* freestanding Hf0.5Zr0.5O2 membrane with (-111) faces and 6 cation layers, derived from the monoclinic P21/c polymorph, Hf and Zr in alternate planes, bare, doped with 1 La for Hf and 1 F for O per 44 Å² cell, dopants in the second cation layer: r2SCAN on r2SCAN+rVV10 geometries (remark: the same calculation in r2SCAN+rVV10 missed its lab check) segregation energy relative to the film center (negative if favorable) -0.029 eV per La